## Sn3Ag6Ge4Si3P12 (R3)
HSE06 results
calculated direct gap Eg^dir: 0.63 eV

## Na2Si2O5 (I41)
HSE06 results
calculated direct gap Eg^dir: 6.14 eV

## Hg2GeSiP4 (I-4)
HSE06 results
calculated direct gap Eg^dir: 1.43 eV
density: 5.98 g/cm³
energy relative to the most stable decomposition products: 0 meV/atom

## lithium scandium sulfide (LiScS2) (P3m1)
r2SCAN+rVV10 results
calculated direct gap Eg^dir: 2.90 eV